Crystal, Symmetry, Case, Functional, Remark, γ_surf [J m⁻²]
tetragonal Mg4TeSe2S(102) surface, I-42m, -, r2SCAN meta-GGA, -, 0.51
monoclinic Cu2CdGeTe3S(010) surface, Cm, -, r2SCAN meta-GGA, -, 0.46
LaMg2Ni9, R-3m, (11-20) surface, r2SCAN meta-GGA, -, 1.81
rhombohedral Sb4Te2Se(10-14) surface, R-3m, -, r2SCAN+D4, -, 0.45
tetragonal Ti2V2Ni intermetallic, I4/mmm, "(107) facet, no spin", r2SCAN meta-GGA, -, 2.41
trigonal strontium magnesium phosphide (SrMg2P2), P-3m1, (0001) facet, r2SCAN meta-GGA, -, 0.78
trigonal vanadium nitride (V2N), P-3m1, (01-12) facet, r2SCAN meta-GGA, -, 2.59
hexagonal strontium silicide (Sr5Si7), P-62m, (21-31) facet, r2SCAN+rVV10, -, 0.83
tetragonal CuGa2AsTe2(001) surface, I-4m2, -, r2SCAN+rVV10, -, 0.54
monoclinic Y6C2N(100) surface, C2/m, -, r2SCAN+rVV10, -, 1.14
tetragonal CeCr2Si2C(101) surface, P4/mmm, -, r2SCAN meta-GGA, -, 1.74
L21 Ni2MnSb(111) surface, -, -, DFT (PBEsol), -, 1.45
Sr2NdBiO6, P21/c, (11-1) surface, r2SCAN meta-GGA, -, 1.07
C11b WSi2(001) surface, -, -, r2SCAN meta-GGA, -, 2.68
ZrTaOs, P4/nmm, (001) surface, r2SCAN meta-GGA, -, 1.88
TbNiIn2, Cmcm, "(021) surface, no spin", r2SCAN+rVV10, -, 1.37
cubic copper rhodium selenide (CuRh2Se4), Fd-3m, (111) facet, r2SCAN+rVV10, -, 1.00
Hf3Se2, I4/mmm, (001) surface, r2SCAN+rVV10, -, 0.26
Pt3Au2, R-3m, (01-18) surface, r2SCAN meta-GGA, perhaps lowered by a distortion, 1.33
tetragonal Cu2InBS4(112) surface, I-4, -, r2SCAN meta-GGA, may be polar, 0.59
Ti3P, P42/n, (101) surface, r2SCAN meta-GGA, -, 2.11
tetragonal BeZnGe2As4(112) surface, I-4, -, r2SCAN meta-GGA, may be polar, 0.92
tetragonal strontium neodymium gallium oxide (SrNdGaO4), I4mm, (001) facet, r2SCAN meta-GGA, may be polar, 1.19
orthorhombic barium thulium nickel oxide (BaTm2NiO5), Immm, (013) facet, r2SCAN+U, -, 1.16
triclinic Ag2HgGeTeSe3(100) surface, P1, -, r2SCAN+rVV10, -, 0.35
trigonal magnesium zinc arsenide (Mg2ZnAs2), P3m1, (10-11) facet, r2SCAN meta-GGA, -, 0.51
orthorhombic niobium chromium silicide (Nb4Cr2Si5), Ibam, "(110) facet, no spin", DFT (PBEsol), -, 1.91
orthorhombic strontium gold arsenide (Sr2Au3As), Imm2, (121) facet, r2SCAN meta-GGA, -, 0.65
tetragonal indium tin oxide (In2SnO5), I4_1/amd, (112) facet, r2SCAN meta-GGA, -, 1.01
orthorhombic Ca3Cu4Zn4 intermetallic, Immm, (210) facet, r2SCAN meta-GGA, -, 0.94
BiGaTe, Pnma, (201) surface, r2SCAN+rVV10, may be polar, 0.54
rhombohedral bismuth zirconium oxide (Bi6ZrO12), R-3, (11-20) facet, r2SCAN meta-GGA, perhaps lowered by a distortion, 0.35